DFT results

PET-OMat-S (machine-learned potential) gives the chromium manganese ruthenium arsenide CrMnRuAs (F-43m) a longitudinal wave velocity of the polycrystalline aggregate of 4.941 km s⁻¹, a S-wave velocity of the polycrystalline material of 2.779 km s⁻¹ and an elastic Debye temperature θ_D of 392.1 K.
DFT (r2SCAN) predicts that Cu10In5B5Se18Br2 (P1) (far configuration) has a computed largest E_g near the Fermi energy of 0.767 eV and a computed gap between the highest occupied and lowest unoccupied levels of 0.767 eV.
hybrid DFT (HSE06) predicts that a Rb2PBr5(1 0 0) slab (I4mm) (t_film = 19.3 Å) has a VBM depth below vacuum of 6.20 eV.
hybrid DFT (HSE06) predicts that the As(N) defect (site 6 of 6) in yttrium tantalum nitride YTa3N6 (P21/m) (sublattice concentration 1/24) (remark: doubtful: the cells may differ in a second way, such as a distortion that only some of them made, so their differences needn't come from the stated change) has a unit-cell edge length c of 9.333 Å and a relative variation of the volume per atom of 7.464 %.
rev-vdW-DF2 gives the (1 0 0) surface plane of palladium indium germanide Pd5In2Ge (Pbam) (t_film = 11.2 Å) a work function of 4.57 eV.
DFT (r2SCAN) predicts that the Si(Ge) defect in Ba5Ge2Bi (Fmmm) (sublattice concentration 1/8) has a mean density of states in a window of roughly ±0.4 eV centred on E_F of 0.437 states/eV per atom.
DFT (r2SCAN) predicts that the Zn(Li) defect in hexagonal LiMnBO3 (sublattice concentration 1/6) (remark: not the ground state) has a length of lattice vector a of 8.198 Å, a unit-cell edge length c of 3.187 Å, an average bond length at the dopant site (4 nearest neighbors) of 2.005 Å and a relative variation of the volume per atom of 2.692 %.
DFT (PBEsol) predicts that the Zr(In) defect (site 2 of 2) in super-Cmcm InSb (sublattice concentration 1/12) has a length of lattice vector a of 6.019 Å, a b-axis lattice constant of 6.115 Å, a unit-cell edge length c of 17.47 Å, an average bond length at the dopant site (8 nearest neighbors) of 3.088 Å and a relative variation of the volume per atom of -1.888 %.
MACE-MPA-0 (machine-learned potential) gives the Pd-Au-Bi compound PdAuBi4 (P21/c) a formation energy of -0.14 eV per atom.
PET-OMAD-S (machine-learned potential) gives the Au-Cu-In-Sn compound AuCu2InSn4 (P-3m1) a bulk modulus B of 68 GPa.
r2SCAN+rVV10 predicts that the Y-Ti-Co compound YTi2Co3 (P4/mmm) has a mean atomic volume of 14.4 Å³ per atom.
DFT (r2SCAN) predicts that the P(i)^0 defect in In4Ga3P2As5 (R3m) (supercell size: 42 atoms) has a maximum host-atom displacement Δr_max of 1.110 Å.